Simulation summary

At the HSE06 level, Pb2Mg2SeSTe2 [Pm] shows a calculated band-gap energy of 1.2 eV.

According to PBEsol, ZrPt8 [I4/mmm] has a calculated band-gap energy of 0.0 eV.

According to DD-PBE0+SOC, RbBiO2 [C2/c] has a calculated band-gap energy of 3.8 eV.

At the HSE06 level, orthorhombic lanthanum lutetium oxide (-1% biaxial strain in the (001) plane) shows a calculated band-gap energy of 6.3 eV. Measurements on unstrained LaLuO3 (perovskite, Pnma) find an optical gap of 5.6 eV.

At the HSE06 level, TiZn2Sb [I-4m2] shows a calculated band-gap energy of 0.0 eV.

According to r2SCANh, Cu2CdTiS2Se2 [Fmm2] (on the lattice of Cu2ZnTiS2Se2) has a calculated band-gap energy of 1.4 eV.

According to DD-r2SCANH, MgMoN2 [P63/mmc] (+2% uniaxial strain along [0001], other dimensions held) has a calculated band-gap energy of 1.4 eV.

At the B3LYP level, Pb3CdSnTe5 [R3m] (remark: doubtful: it relaxed to a cell whose proportions differ from the given one's by over 8%) shows a calculated band-gap energy of 1.7 eV.

According to HSE06, NiAuAg2 [R3m] has a calculated band-gap energy of 0.0 eV.

At the SOGGA level, Pt3Pd6TlCd2 [C2/m] shows a calculated band-gap energy of 0.0 eV.

According to r2SCAN, RhIn [P63/mmc] (on the lattice of PdIn) has a calculated band-gap energy of 0.0 eV.

According to HSE06, Ga5N2P3 [R3m] has a calculated band-gap energy of 0.0 eV.